Computed values

Task: estimate the MACE-MPA-0 (machine-learned potential) result for the (100) surface of Fe$_5$Rh (space group #12) (8.6-Å-thick slab).
Answer: surface energy 2.4 J m-2

Task: estimate the r2SCAN+SOC result for the (100) surface of LaRuGe (space group P4/nmm) (8.6 Å film) (remark: doubtful: it includes the strain energy of another functional's geometry).
Answer: surface energy 1.2 J m-2

Task: estimate the MACE-MPA-0 (machine-learned potential) result for the (001) surface of YNi4As2 (space group P42/mnm) (7.5 Å film).
Answer: surface energy 1.5 J m-2

Task: estimate the DFT (r2SCAN) result for the (311) surface of L12 PdCu3 (space group Pm-3m) (5.5 Å film).
Answer: surface energy 1.8 J m-2

Task: estimate the optB88-vdW result for the (110) surface of SnCoGe (space group #216) (6.2-Å-thick slab) (remark: doubtful: it includes the strain energy of another functional's geometry).
Answer: surface energy 1.0 J m-2

Q: What does DFT-PBEsol give for the (100) surface of V5Al (space group Cmmm) (8.6 Å film)?
A: The surface energy is 2.6 J m-2.

Q: What does HSEsol give for the (11-20) surface of YLuO$_3$ (space group #161) (11.4-Å-thick slab) (remark: doubtful: it includes the strain energy of another functional's geometry)?
A: The surface energy is 1.5 J m-2.

Q: What does hybrid DFT (HSE06) give for the (110) surface of FePt4Zn (space group P4/mmm) (3.9 Å film) (remark: doubtful: it includes the strain energy of another functional's geometry)?
A: The surface energy is 2.0 J m-2.

Task: estimate the AM05 result for the (11-20) surface of TiNbC (space group #160) (7.7-Å-thick slab) (remark: doubtful: it includes the strain energy of another functional's geometry).
Answer: surface energy 3.3 J m-2

Task: estimate the SevenNet-l3i5 (machine-learned potential) result for the (010) surface of ordered Cd$_{0.2}$Zn$_{0.8}$Te (space group #8) (6.5-Å-thick slab).
Answer: surface energy 0.2 J m-2

Task: estimate the DFT (LDA) result for the (11-20) surface of MgCd3S3Se (space group P3m1) (4.1 Å film) (remark: doubtful: it includes the strain energy of another functional's geometry).
Answer: surface energy 0.4 J m-2

Q: What does PET-OMAD-S (machine-learned potential) give for the (100) surface of Hf$_5$N$_4$ (space group #87) (14.2-Å-thick slab)?
A: The surface energy is 2.1 J m-2.